DFT results

With rVV10, we obtain for Pt2Te2Se3S5 (P1) a bulk modulus of 38 GPa.
With HSE06 hybrid DFT, we obtain for the (11-20) facet of rhombohedral FeIr2Pd (R3m, No. 160) (d_slab = 6.7 Å) a calculated band gap of 0.00 eV.
With HSE06 hybrid DFT, we obtain for the (1 0 1) facet of anatase titania (d_slab = 14.0 Å) an electron affinity of 4.49 eV. Experiment gives TiO2 (anatase, I41/amd) an electron affinity of 3.9 eV.
With GGA-PBEsol, we obtain for K3TiNb2O9 (P-3m1) a density of states within about 0.4 eV of the Fermi level of 0.372 states/eV per atom.
Calculations on a neutral Fe monovacancy in tetragonal BaFeP (P4/nmm, No. 129) (24-atom supercell, referenced to the pure elements) with HSE06 hybrid DFT (remark: doubtful: it includes the strain energy of another functional's geometry) yield a formation energy of 0.45 eV.
Calculations on brannerite-type zinc metavanadate with GGA-PBEsol yield a formation energy of -2.11 eV/atom.
With AM05, we obtain for Ta on the W site in rhombohedral C4Nb3W (R-3m, No. 166) (1 of 4 replaced) (remark: doubtful: it includes the strain energy of another functional's geometry) a substitution energy of -1.68 eV.
Calculations on cubic AgAuCaIn (F-43m, No. 216) with r2SCAN+SOC yield a density of states within about 0.4 eV of the Fermi level of 0.378 states/eV per atom.